Computed values

1. Os2Ca2Ge2C (C2/m), sheared by +2.4% between the [010] and [001] axes: DFT (r2SCAN) density of electronic states g(E) within roughly 0.2 eV on either side of the Fermi level 0.323 states/eV per atom, ΔE vs. the undeformed cell 1.783 meV atom⁻¹, tangential stress 1.311 GPa
2. C2GeSi7 (R3m): DFT (PBEsol) density of electronic states g(E) within roughly 0.2 eV on either side of the Fermi level 0.166 states/eV per atom
3. nickel selenide NiSe (R-3m): HSEsol density of electronic states g(E) within roughly 0.2 eV on either side of the Fermi level 0.553 states/eV per atom, ⟨v_F⟩ 5.581 10⁵ m/s
4. intermetallic Pd3Bi (Pmmn): BLYP density of electronic states g(E) within roughly 0.2 eV on either side of the Fermi level 0.490 states/eV per atom
5. intermetallic Pt4ZnCuAl2 (Cmmm): DFT (LDA) density of electronic states g(E) within roughly 0.2 eV on either side of the Fermi level 0.211 states/eV per atom
6. BaHgSn (P-6m2): DFT (PBEsol) density of electronic states g(E) within roughly 0.2 eV on either side of the Fermi level 0.458 states/eV per atom, ⟨v_F⟩ 2.926 10⁵ m/s, Hill shear modulus 20.99 GPa, Hill Young's modulus E_H 52.99 GPa, elastic constant C11 84.09 GPa, elastic constant C12 34.19 GPa
7. intermetallic CaCdCu (P4/nmm): AM05 density of electronic states g(E) within roughly 0.2 eV on either side of the Fermi level 0.516 states/eV per atom
8. intermetallic Ir2Au (I4/mmm), in the unit cell of Ir2Pt: hybrid DFT (HSE06) density of electronic states g(E) within roughly 0.2 eV on either side of the Fermi level 0.635 states/eV per atom, ⟨v_F⟩ 5.165 10⁵ m/s
9. cobalt germanide Co3Ge (Pm-3m): OFR2 density of electronic states g(E) within roughly 0.2 eV on either side of the Fermi level 1.398 states/eV per atom, ⟨v_F⟩ 1.590 10⁵ m/s, electron spin polarization in an energy window around E_F -76.63 %, maximum site-projected spin moment 1.081 Bohr magnetons
10. Mo2RhS2Se4 (P3m1): hybrid DFT (HSE06) density of electronic states g(E) within roughly 0.2 eV on either side of the Fermi level 0.160 states/eV per atom
11. TaS2 (R-3m), -1.6% uniaxial strain along [1-100]: rVV10 density of electronic states g(E) within roughly 0.2 eV on either side of the Fermi level 0.525 states/eV per atom, ⟨v_F⟩ 5.049 10⁵ m/s, ΔE vs. the undeformed cell 2.384 meV atom⁻¹, σ_uniaxial (tensile > 0) -2.389 GPa
12. intermetallic V3Ru (Immm): HSEsol+SOC density of electronic states g(E) within roughly 0.2 eV on either side of the Fermi level 0.455 states/eV per atom, ⟨v_F⟩ 5.423 10⁵ m/s
13. Pt2S2SeTe (Pm): optB88-vdW density of electronic states g(E) within roughly 0.2 eV on either side of the Fermi level 0.191 states/eV per atom
14. ZnNbCu4 (F-43m): vdW-DF-cx density of electronic states g(E) within roughly 0.2 eV on either side of the Fermi level 0.840 states/eV per atom
15. intermetallic CrAu8 (I4/mmm): hybrid DFT (HSE06) density of electronic states g(E) within roughly 0.2 eV on either side of the Fermi level 0.242 states/eV per atom, electron spin polarization in an energy window around E_F -10.03 %, maximum site-projected spin moment 4.134 Bohr magnetons
16. Al2Ga2AsSb3 (P3m1), (11-20) biaxial strain, ε = +2%: vdW-DF3-opt2 density of electronic states g(E) within roughly 0.2 eV on either side of the Fermi level 0.032 states/eV per atom, ΔE vs. the undeformed cell 6.859 meV atom⁻¹, mean in-plane stress (negative in compression) 2.101 GPa